DFT results

According to r2SCAN+D4, Bi2Ge3Se6 in C2/m (metal: Li, role: anode) has an average discharge voltage to a 0.05 V cutoff vs. Li metal of 1.10 V, a lithium storage capacity with a lower cutoff voltage of 0.05 V of 706 mAh/g and a relative volume change upon reaction with lithium down to 0.05 V of 138 %. At the DFT-r2SCAN level, PaRu2Al in No. 225 shows a volume per atom of 17.2 A^3/atom. At the r2SCAN+rVV10 level, Pb3Bi24ThTe12Se12S4 in No. 8 shows a net spin moment of 0.00 Bohr magnetons per atom. According to r2SCAN+U, Ag2MnTeO6 in No. 163 has a volume per atom of 12.7 A^3/atom. According to DFT-r2SCAN, Ca2Sc8Pt9 in No. 166 has a net spin moment of 0.00 Bohr magnetons per atom. According to the study of a defect (r2SCAN, against HSE06's band edges), Ag replacing Zn (Ag_Zn) in Zn2AlVN4 in No. 7 has an energy of formation of the defect with the Fermi energy at the gap centre, in the growth limit that favours it of 3.01 eV. At the DFT-r2SCAN level, MgSi2O5 in Pbcn shows a rigidity modulus of 70 GPa and a Young modulus of 173 GPa. According to r2SCAN+rVV10, CsLiO in No. 14 has a volume per atom of 19.0 A^3/atom. According to the study of a defect (r2SCAN, against HSE06's band edges, with one trapped carrier's self-interaction removed), P replacing S (P_S) in Li3Cu3Zn2Al6S14 in No. 21 has an energy of formation of the defect with the Fermi energy at the gap centre, in the growth limit that favours it of 0.10 eV. At the DFT-r2SCAN level, MnFeAl2 in I4/mmm shows a calculated density of 5.11 g/cm3, an energy relative to competing phases of -7 meV atom⁻¹, a cohesive energy (E_coh) of 4.06 eV atom⁻¹ and an electronic DOS g(EF) of 0.47 per eV per atom. At the DFT-r2SCAN level, La8Bi7IO32 in No. 1 shows a volume per atom of 15.0 A^3/atom. According to the study of doping limits (r2SCAN, against HSE06's band edges), BiRuSe in No. 14 has a VBM-referenced Fermi energy at the hole-doping limit of -0.16 eV and an n-type doping limit below the conduction band minimum of -0.52 eV.